formula; symmetry; theory; calculated E_g^dir [eV]; calculated band gap including spin-orbit coupling [eV]; experimental value
InPO4; No. 74; HSE06; 5.23; 5.15; InPO4 (orthorhombic, Cmcm): band gap 4.5 eV